Calculated properties

Task: estimate the r2SCAN+rVV10 result for trigonal SrGe2 [P-3m1, No. 164].
Answer: calculated band gap 0.0 eV

Task: estimate the DFT-r2SCAN result for tetragonal CuCd2InS4 [I-42m, No. 121].
Answer: crystallographic density D_x 4.76 g/cm^3, energy above the lowest-energy combination of other phases 11 meV per atom and cohesive energy per atom 3.24 eV/atom

As measured, Zr5Si4 (P41212) has a formation enthalpy of -195.3 kcal/mol, or -0.941 eV/atom (298 K).
Q: What does DFT-r2SCAN give for monoclinic Zr5Si4 [P21/c, No. 14] (spin polarisation off)?
A: The enthalpy of formation is -0.9 eV/atom.

Task: estimate the the study of adsorption in HSE06 (starting from r2SCAN's structures) result for a (111)-oriented surface of orthorhombic Y2Al3Si [Pmm2, No. 25].
Answer: Cl adsorption energy (HSE06) -2.03 eV

Q: What does DFT-r2SCAN give for monoclinic Zr15TiSi16 [Cm, No. 8]?
A: The crystallographic density D_x is 5.53 g/cm^3, the energy above the lowest-energy combination of other phases is 8 meV per atom, the cohesive energy per atom is 6.11 eV/atom and the DOS(E_F) is 0.23 per eV per atom.

Q: What does DFT-r2SCAN give for Zn3BeSe4 [P-43m]?
A: The crystallographic density D_x is 5.09 g/cm^3, the energy above the lowest-energy combination of other phases is 16 meV per atom and the cohesive energy per atom is 3.14 eV/atom.

Q: What does DFT-r2SCAN give for trigonal Ca2Hg7 [P-3m1, No. 164]?
A: The average volume per atom is 24 Å³ per atom.

Q: What does G₀W₀@r2SCAN, with the vacuum from r2SCAN give for a (0001)-oriented surface of hexagonal Sr3GaN3 [P63/m, No. 176]?
A: The depth of the G0W0 conduction band minimum below the vacuum level at the most stable surface is 2.89 eV and the E_vac − E_VBM (G0W0, lowest-energy surface) is 4.33 eV.